First-principles data

crystal & symmetry & system & method & result \\
\hline
ordered CaSn0.5Ge0.5Se2 & P2/m, no. 10 & -0.75% (001) biaxial strain & r²SCAN & longest distance from Ca to its first shell of neighbours 2.993 Å; strain normal to the (001) plane 0.647 % \\
Ba6SrCa2Zn3 & Cmm2 & +1.5% biaxial strain in the (001) plane & r²SCAN & longest distance from Ca to its first shell of neighbours 3.329 Å; strain normal to the (001) plane -0.984 % \\
CaMgSeS & Amm2 & -2.4% uniaxial strain along [010] & HSE & longest distance from Ca to its first shell of neighbours 3.033 Å; mean transverse strain 0.543 % \\
CaMgTl2BrCl5 & P1 & at 4 GPa & GGA-PBEsol & longest distance from Ca to its first shell of neighbours 2.782 Å; change in volume -9.357 % \\
Ca2ZrSnN4 & P2/m, no. 10 & at 4 GPa & HSE & longest distance from Ca to its first shell of neighbours 2.473 Å; change in volume -2.269 % \\
CaMg5Se6 & C2/m, no. 12 & -0.5% (100) biaxial strain & r²SCAN & longest distance from Ca to its first shell of neighbours 2.875 Å; strain normal to the (100) plane 0.284 % \\
Ca2RhNiZn & Imm2, no. 44 & - & r²SCAN & longest distance from Ca to its first shell of neighbours 3.513 Å \\
ordered Sr0.5Ca0.5N2 & C2, no. 5 & under uniaxial strain of +2% in the [010] direction & r²SCAN & longest distance from Ca to its first shell of neighbours 2.826 Å; mean transverse strain -0.702 % \\
CaScZn4 & Pmmm, no. 47 & -2% (001) biaxial strain & r²SCAN & longest distance from Ca to its first shell of neighbours 3.271 Å; strain normal to the (001) plane 1.163 % \\
Ca2MgN2 & C2/m & +0.5% biaxial strain in the (001) plane & HSE & longest distance from Ca to its first shell of neighbours 3.041 Å; strain normal to the (001) plane -0.258 % \\
BaCaZnBi2 & Cmc2_1, no. 36 & +1.5% (001) biaxial strain & r²SCAN & longest distance from Ca to its first shell of neighbours 3.301 Å; strain normal to the (001) plane -0.891 % \\
CaLaIn4 & Imm2, no. 44 & - & r²SCAN & longest distance from Ca to its first shell of neighbours 3.466 Å \\
ordered Ba0.5Ca0.5IrGe3 & Amm2, no. 38 & at 9 GPa & r²SCAN & longest distance from Ca to its first shell of neighbours 3.434 Å; change in volume -7.624 % \\
Ca3SiO & Imma, no. 74 & under uniaxial strain of -3.6% in the [010] direction & r²SCAN & longest distance from Ca to its first shell of neighbours 2.373 Å; mean transverse strain 0.714 % \\
calcium dioxide (CaO2) & Pna2_1, no. 33 & -2% (001) biaxial strain & r²SCAN & longest distance from Ca to its first shell of neighbours 2.461 Å; strain normal to the (001) plane 1.935 % \\
SrCa4O5 & C2/m & -0.8% biaxial strain in the (001) plane & r²SCAN & longest distance from Ca to its first shell of neighbours 2.492 Å; strain normal to the (001) plane 0.467 % \\
Ca4SSe3 & Cmmm & -2.4% biaxial strain in the (001) plane & r²SCAN & longest distance from Ca to its first shell of neighbours 2.957 Å; strain normal to the (001) plane 1.503 % \\
ordered CaIn1.5Ga0.5Te4 & Pm, no. 6 & +1.2% (010) biaxial strain & HSE & longest distance from Ca to its first shell of neighbours 3.587 Å; strain normal to the (010) plane -0.615 % \\
CaHfGeO5 & C2/c & +1% biaxial strain in the (001) plane & r²SCAN & longest distance from Ca to its first shell of neighbours 2.759 Å; strain normal to the (001) plane -0.735 % \\
Ca2N2S & C2/c, no. 15 & under uniaxial strain of +1.6% in the [010] direction & r²SCAN & longest distance from Ca to its first shell of neighbours 2.940 Å; mean transverse strain -0.353 % \\
titanite-type CaGe2O5 & C2/c, no. 15 & -2% (001) biaxial strain & r²SCAN & longest distance from Ca to its first shell of neighbours 2.514 Å; strain normal to the (001) plane 1.280 % \\
CaAg2GeS4 & I222, no. 23 & under uniaxial strain of -0.75% in the [100] direction & HSE & longest distance from Ca to its first shell of neighbours 2.874 Å \\
CaCu2Sn2 & C2/m, no. 12 & under uniaxial strain of -1% in the [001] direction & r²SCAN & longest distance from Ca to its first shell of neighbours 3.842 Å; mean transverse strain 0.342 % \\